Computed values

DFT-HSE06 run on hexagonal InZnLa in P6_3mc, silver substituting for zinc, site fraction 1/8 finished: DOS within ~0.4 eV of EF = 0.429 states/eV per atom